Computed values

r²SCAN gives Sb substituting for Ni (Sb_Ni) in CrB-type nickel monoboride (on 1 of 12 sublattice sites) an a of 3.096 Å, a cell length b of 7.342 Å, a unit-cell edge length c of 3.001 Å, an average of the 7 shortest interatomic distances from the doping site of 2.346 Å and a volumetric strain based on volume per atom of 7.971 %.